r2SCAN+rVV10 gives the reaction H2O(g) → OH* + H* (dissociative adsorption; OH goes to the Sn atom and H to the Ge atom) at neighbouring atoms of two dimers in one row (bare Ge and bare Sn) on adsorbate-free Ge(001)-(2×1) (2.56 nm² surface cell) a d(O–Sn) at the TS (bond formed) of 2.14 Å, a d(H–Ge) at the TS (bond formed) of 1.71 Å, a R(O-H) in the transition-state geometry, bond broken of 1.47 Å and a lower bound on the imaginary frequency of the transition state of 1027 cm-1.